{"formula": "KNaTa2O6", "sg": "Amm2", "case": "+3% biaxial strain in the (001) plane", "xc": "DFT-PBEsol", "maximum distance from K to its first-shell neighbors [Å]": 2.891, "relative change in the (001) interplanar spacing [%]": -2.070}